First-principles data

rev-vdW-DF2 gives WMoTe4 (space group P-6m2) (+2% biaxial strain in the (0001) plane) a hole mass (harmonic mean over directions) of 1.188 m_e, an energy relative to the unstrained cell of 9.156 meV/atom and a mean in-plane stress, positive in tension of 2.852 GPa.
AM05 predicts that barium monoferrite (BaFe2S4) (space group I4/m) (+1.6% biaxial strain in the (001) plane) has a hole mass (harmonic mean over directions) of 1.937 m_e and a largest spin moment on one atom of 2.698 μB.
DFT-PBE predicts that SnHf3O8 (space group P3m1) (remark: doubtful) has a hole mass (harmonic mean over directions) of 1.789 m_e.
DFT-PBE predicts that chalcopyrite NaPN2 (space group I-42d) (remark: doubtful) has a hole mass (harmonic mean over directions) of 1.520 m_e.
DFT-PBEsol gives ordered Hg0.2Cd0.4Zn0.4S (space group R3m) a hole mass (harmonic mean over directions) of 0.261 m_e.
DFT-PBE gives InGaAlP3 (space group P3m1) a hole mass (harmonic mean over directions) of 0.285 m_e.
r2SCAN+D3(BJ) predicts that trigonal Se (space group P3_221) (-0.75% uniaxial strain along [11-20]) (remark: doubtful) has a hole mass (harmonic mean over directions) of 0.385 m_e. In experiments on unstrained Se (trigonal, P3121), the hole mass is 1.4 m_e (density-of-states).
r2SCAN+rVV10 gives MgSc2O4 (space group I4/mmm) a hole mass (harmonic mean over directions) of 1.076 m_e.
DFT-PBEsol predicts that TiFeTe (space group F-43m) has a hole mass (harmonic mean over directions) of 1.136 m_e, a shear modulus (Hill average) of 82.21 GPa, a Young's modulus (Hill average) of 211.1 GPa, an elastic constant C11 of 301.3 GPa and an elastic constant C12 of 93.57 GPa.
PBE+rVV10L predicts that ordered W0.5Mo0.5SeTe (space group P-6m2) (+2.25% uniaxial strain along [1-100], other dimensions held) (remark: doubtful) has a hole mass (harmonic mean over directions) of 1.030 m_e.
r2SCAN+rVV10 gives SnMoS4 (space group P-6m2) (remark: doubtful: the gap is so narrow that the bands may be inverted) a hole mass (harmonic mean over directions) of 0.940 m_e.
DFT-PBEsol gives a two-dimensional crystal of CdSn3O4 (on the lattice of MgSn3O4) a hole mass (harmonic mean over directions) of 8.060 m_e.
DFT-PBE predicts that high-temperature clinoenstatite (MgSiO3) (space group C2/c) (+1% biaxial strain in the (010) plane) (remark: doubtful) has a hole mass (harmonic mean over directions) of 2.829 m_e.
DFT-PBEsol predicts that RbPb2Cl5 (space group I4/mcm) (at 3 GPa) has a hole mass (harmonic mean over directions) of 1.489 m_e.
LDA (VWN) predicts that Sc2Ge2S5 (space group P-3m1) has a hole mass (harmonic mean over directions) of 0.607 m_e.
PBE+D3 predicts that a two-dimensional crystal of Sn3S4Se2 (+1.5% uniaxial strain in its plane, at right angles to a shortest lattice vector) has a hole mass (harmonic mean over directions) of 0.405 m_e.